Computed values

Formula  Symmetry  Theory  Lowest zone-center optical phonon frequency (negative if imaginary) [cm-1]
MnFePtNi9  P4mm  SevenNet-0 (machine-learned potential)  80.02